Formula	Theory	Remark	Site-to-site standard deviation of the oxygen vacancy filling energy (from ½Cl2, charge 0 → +1, EF at the conduction band minimum) [eV]	Site-to-site standard deviation of the oxygen vacancy filling energy (from ½Cl2, charge +2 → +1, EF at the conduction band minimum) [eV]
Cl_O defect in a-In-Ga-Zn-O with a cation ratio of In:Ga:Zn = 2:3:1	HISS	a learned potential made the glass; not checked against measurements; the sites that gave a value needn't be typical	0.69	0.60